When the ligand transfer O* + BF3 → O-BF2* + F*, which hands F to a top Zr atom (originally bonded to 6 O) on bare monoclinic ZrO2(-111) (1.33 nm² cell) is calculated with r²SCAN+rVV10 (remark: the saddle covers only a later part of the step), the r(F-Zr) at the TS, bond formed is 3.78 angstrom, the r(B-O) at the TS, bond formed is 1.33 angstrom, the interatomic B-F distance in the activated complex (bond cleaved by the reaction) is 2.30 angstrom and the ω_imag at the TS, lower bound on its absolute value is 27 1/cm.